Calculated properties

In2RhY (Cmcm)
functional: LDA
electronic DOS in a window of about ±0.2 eV centered on the Fermi energy: 0.530 states/eV per atom

C15 Co2Zr (Fd-3m), -1.6% [001] uniaxial strain
functional: PBEsol
electronic DOS in a window of about ±0.2 eV centered on the Fermi energy: 1.226 states/eV per atom
intraband plasma frequency ω_p (isotropic average): 3.877 eV
basal-plane Drude plasma energy ħω_p: 3.884 eV
c-axis Drude plasma frequency: 3.865 eV
ρ × λ (directional average): 8.277 10⁻¹⁶ Ω m²
resistivity–mean free path product in the basal plane: 8.246 10⁻¹⁶ Ω m²

Cu4TeSe5 (I4/m)
functional: optB88-vdW
electronic DOS in a window of about ±0.2 eV centered on the Fermi energy: 0.479 states/eV per atom

Zr3MoC2N2 (P-6m2)
functional: rev-vdW-DF2
electronic DOS in a window of about ±0.2 eV centered on the Fermi energy: 0.260 states/eV per atom

B33 TiNi
functional: r2SCAN+rVV10
electronic DOS in a window of about ±0.2 eV centered on the Fermi energy: 0.480 states/eV per atom
avg. Fermi velocity v_F: 2.754 10⁵ m/s

ZnZr2Sc (I-4m2)
functional: PBEsol
electronic DOS in a window of about ±0.2 eV centered on the Fermi energy: 1.112 states/eV per atom
avg. Fermi velocity v_F: 2.594 10⁵ m/s
intraband plasma frequency ω_p (isotropic average): 3.367 eV
basal-plane Drude plasma energy ħω_p: 3.403 eV
c-axis Drude plasma frequency: 3.295 eV
ρ × λ (directional average): 12.87 10⁻¹⁶ Ω m²

Co2AuSi2 (P4/mbm)
functional: SCAN+rVV10
electronic DOS in a window of about ±0.2 eV centered on the Fermi energy: 0.315 states/eV per atom

AlNbTi (P6_3/mmc)
functional: MS2
electronic DOS in a window of about ±0.2 eV centered on the Fermi energy: 0.435 states/eV per atom

L12 Pt3Mn (Pm-3m), -0.8% (110) biaxial strain
functional: PBEsol+SOC
electronic DOS in a window of about ±0.2 eV centered on the Fermi energy: 0.856 states/eV per atom
largest atomic spin magnetic moment: 3.680 μ_B
maximum absolute local orbital moment: 0.020 μ_B
experimental value: unstrained Pt3Mn (Pm-3m): ordered moment = 3.6 μB (for Mn)

Zn2Ba2As2O (I4/mmm)
functional: r²SCAN
electronic DOS in a window of about ±0.2 eV centered on the Fermi energy: 0.190 states/eV per atom
G_H: 20.71 GPa
Young's modulus (Voigt–Reuss–Hill average): 53.13 GPa
elastic stiffness coefficient c11: 83.15 GPa
elastic stiffness coefficient c12: 60.44 GPa
elastic stiffness coefficient c13: 14.43 GPa

ordered Hf1.5Zr0.5Sn (P-4m2)
functional: PBEsol
electronic DOS in a window of about ±0.2 eV centered on the Fermi energy: 0.675 states/eV per atom

TaTi3N (Pm-3m)
functional: r²SCAN
electronic DOS in a window of about ±0.2 eV centered on the Fermi energy: 0.521 states/eV per atom
intraband plasma frequency ω_p (isotropic average): 4.377 eV
ρ × λ (directional average): 11.90 10⁻¹⁶ Ω m²

BiSnIn (F-43m), using the AgSnBi cell parameters
functional: r²SCAN
electronic DOS in a window of about ±0.2 eV centered on the Fermi energy: 0.541 states/eV per atom
avg. Fermi velocity v_F: 11.92 10⁵ m/s

WReS3Se (P3m1)
functional: vdW-DF-cx
electronic DOS in a window of about ±0.2 eV centered on the Fermi energy: 0.478 states/eV per atom

Ti4W (C2/m)
functional: r2SCAN+SOC
electronic DOS in a window of about ±0.2 eV centered on the Fermi energy: 1.355 states/eV per atom

PtNiCu2 (P4/mmm)
functional: r²SCAN
remark: doubtful: the average over energy may be far from the value at the Fermi level itself, and can even change the other way
electronic DOS in a window of about ±0.2 eV centered on the Fermi energy: 1.046 states/eV per atom